Computed values

LC-ωPBE-D3(BJ)/SMD//B3LYP-D4 predicts that hydrolysis of the Si–N bond in the SiCN cluster model SiF₃-NHCH₃ by H2O in aqueous solution (3 further explicit waters, in pure water, associative path) (remark: this method missed its lab check; a structure keeps a stray imaginary mode) has a Gibbs free energy of the second transition state (H transfer) relative to the separated reactants at 25 °C of 13.7 kJ mol⁻¹. LC-ωPBE-D3(BJ)/SMD//B3LYP-D4 predicts that Si-O bond cleavage in Si(OSiH₃)₃-OH by H2O(aq) aided by NH₄⁺, with Si(OSiH₃)₃-OH as a model cluster for SiO₂ (3 further explicit waters, etchant at 1 mol/L, associative path) (remark: this method missed its lab check; in ωB97M-V/SMD it lies below a neighboring minimum, so is no barrier from that side) has a free energy of the second transition state (Si–O bond breaking and hydrogen transfer) with respect to the isolated reactants at 25 °C of 81.6 kJ mol⁻¹. r2SCAN-D4/SMD//B3LYP-D4 predicts that aqueous-phase scission of the silicon–nitrogen bond in SiF₃-NHCH₃ (a molecular model for SiCN) by HF (3 further explicit waters, etchant at 1 mol/L, associative path) (remark: this method missed its lab check; in ωB97M-V/SMD it lies below a neighboring minimum, so is no barrier from that side) has a G_rel of the 2nd TS (2 H transfers, T = 25 °C, zero at isolated reactants) of -17.2 kJ mol⁻¹. r2SCAN-D4/SMD//B3LYP-D4 gives the aqueous cleavage of the Ge-Ge bond of Ge(GeH3)2(OH)-GeH3 (a cluster model of germanium) by water (helped by H3PO4) (3 further explicit waters, etchant at 1 mol/L, direct path with no adduct) (remark: this method missed its lab check; in ωB97M-V/SMD it lies below a neighboring minimum, so is no barrier from that side) a G_rel of the 2nd TS (3 H transfers, T = 25 °C, zero at isolated reactants) of 124.6 kJ mol⁻¹. PBE0-D3(BJ)/SMD//B3LYP-D4 predicts that scission of the hafnium–oxygen bond of Hf(OH)₃-OZr(OH)₃, a cluster model of doped or mixed HfO₂, by HF in water (3 further explicit waters, etchant at 1 mol/L, a path on which the metal first binds the new group) (remark: this method missed its lab check; includes the metal's uptake of water; the metal may hold too few waters; forms with a further bridge, which can be much lower, were left out) has a ΔG of TS2 vs. separated reactants (Hf–O cleavage, 25 °C) of -60.6 kJ mol⁻¹ and a G_rel of the product complex (25 °C, reference: infinitely separated reactants) of -80.7 kJ mol⁻¹. LC-ωPBE-D3(BJ)/SMD//B3LYP-D4 gives Si–N bond cleavage in Si(CH₃)(OH)₂-NHSiH₃ (a cluster model of SiCN) by H₃PO₄ together with H₃O⁺ in aqueous solution (3 further explicit waters, etchant at 1 mol/L, its parts already together, associative path) (remark: this method missed its lab check; in ωB97M-V/SMD it lies below a neighboring minimum, so is no barrier from that side) a ΔG of TS2 vs. separated reactants (Si–N cleavage, 25 °C) of 13.5 kJ mol⁻¹. ωB97M-V/SMD//B3LYP-D4 predicts that the aqueous reaction in which H₃PO₄ breaks the Sn-O bond of the Sn(CH₃)₂(OH)-OSn(OH)₂CH₃ cluster (a model for a tin-oxo metal oxide resist) (3 further explicit waters, etchant at 1 mol/L, a path on which the metal first binds the new group) (remark: this method missed its lab check; no saddle was found, so a constrained structure stands in for it; includes the metal's uptake of water; the metal may hold too few waters; forms with a further bridge, which can be much lower, were left out) has a ΔG of TS2 vs. separated reactants (Sn–O cleavage, 25 °C) of -16.3 kJ mol⁻¹. r2SCAN-D4/SMD//B3LYP-D4 predicts that hydrolysis of Si(CH₃)₃–NHSiH₃ (a cluster mimicking SiCN) at the Si–N bond promoted by NH₃(aq) (3 further explicit waters, etchant at 1 mol/L, associative path) (remark: this method missed its lab check; in ωB97M-V/SMD it lies below a neighboring minimum, so is no barrier from that side) has a free energy of the second transition state (Si–N bond breaking and hydrogen transfer) with respect to the isolated reactants at 25 °C of 93.9 kJ mol⁻¹. r2SCAN-D4/SMD//B3LYP-D4 gives the aqueous oxidation of the Si-Si bond of Si(OH)3-Si(GeH3)3 (a cluster model of SiGe) by peracetic acid (3 further explicit waters, etchant at 1 mol/L, multistep oxidation) (remark: this method missed its lab check; in ωB97M-V/SMD it lies below a neighboring minimum, so is no barrier from that side) a Gibbs free energy of the second transition state (H transfer) relative to the separated reactants at 25 °C of 37.8 kJ mol⁻¹. ωB97M-V/C-PCM//B3LYP-D4 predicts that the aqueous cleavage of the B-N bond of B(NH2)2-NHB(NH2)2 (a cluster model of boron nitride) by water (3 further explicit waters, in pure water, associative path) (remark: this method missed its lab check; in ωB97M-V/SMD it lies below a neighboring minimum, so is no barrier from that side) has a Gibbs free energy of the second transition state (H transfer) relative to the separated reactants at 25 °C of 57.0 kJ mol⁻¹ and a Gibbs energy ΔG of transition state 3 (hydrogen transfer step) with respect to infinitely separated reactants at 25 °C of 61.9 kJ mol⁻¹. ωB97M-V/C-PCM//B3LYP-D4 gives the wet-etch step in which aqueous HF₂⁻ with NH₄⁺ cleaves the Ge-Ge bond of GeH(GeH₃)₂-GeH₃ (cluster model of Ge) (3 further explicit waters, etchant at 1 mol/L, its parts already together, direct path with no adduct) (remark: this method missed its lab check; the vibrations don't confirm a saddle) a Gibbs free energy of the second transition state (H transfer) relative to the separated reactants at 25 °C of 163.1 kJ mol⁻¹. ωB97M-V/SMD//B3LYP-D4 predicts that Si–O bond cleavage in Si(OSiH₃)F₂-OSiH₃ (a cluster model of SiO₂) by F⁻ in aqueous solution (1 further explicit water, etchant at 1 mol/L, associative path) (remark: this method missed its lab check; in ωB97M-V/SMD it lies below a neighboring minimum, so is no barrier from that side; with so few waters the separated reactants lie too high, so the etchant seems too reactive) has a Gibbs energy at 25 °C of the second transition state, where the silicon–oxygen bond forms, referenced to infinitely separated reactants of -25.9 kJ mol⁻¹. ωB97M-V/C-PCM//B3LYP-D4 gives the aqueous oxidation of the Si-Si bond of Si(OH)3-SiH2BH3⁻ (a cluster model of boron-doped silicon) by peracetic acid (3 further explicit waters, etchant at 1 mol/L, multistep oxidation) (remark: this method missed its lab check; in ωB97M-V/SMD it lies below a neighboring minimum, so is no barrier from that side) a Gibbs free energy of the second transition state (H transfer) relative to the separated reactants at 25 °C of 84.3 kJ mol⁻¹. ωB97M-V/C-PCM//B3LYP-D4 gives Si–Ge bond cleavage in SiH₂(GeH₃)-GeH₃ (a cluster model of SiGe) by F⁻ in aqueous solution (6 further explicit waters, etchant at 1 mol/L, associative path) (remark: this method missed its lab check; no saddle was found, so a constrained structure stands in for it) a ΔG of TS2 vs. separated reactants (Si–Ge cleavage, 25 °C) of 64.4 kJ mol⁻¹ and a Gibbs energy of the third activated complex (Si-O bond forming) minus the summed Gibbs energies of the individual reactants at 25 °C of 67.0 kJ mol⁻¹. ωB97M-V/C-PCM//B3LYP-D4 predicts that Si(SiH₃)₃-Cl + HF₂⁻ (Si-Cl cleavage in water, cluster model of halogen-etched Si) (no further explicit waters, etchant at 1 mol/L, associative path) (remark: this method missed its lab check; no saddle was found, so a constrained structure stands in for it; with so few waters the separated reactants lie too high, so the etchant seems too reactive) has a ΔG of TS2 vs. separated reactants (Si–Cl cleavage, 25 °C) of -28.4 kJ mol⁻¹. PBE0-D3(BJ)/SMD//B3LYP-D4 predicts that the aqueous reaction SiF₃-NHSiH₃ + HF₂⁻ (Si–N scission, SiN_x cluster model) (2 further explicit waters, etchant at 1 mol/L, associative path) (remark: this method missed its lab check; in ωB97M-V/SMD it lies below a neighboring minimum, so is no barrier from that side) has a Gibbs free energy of the second transition state (H transfer) relative to the separated reactants at 25 °C of -7.6 kJ mol⁻¹ and a Gibbs free energy change from the separate reactants to transition state 3 (forming the Si–O bond and transferring H) at 25 °C of 1.4 kJ mol⁻¹.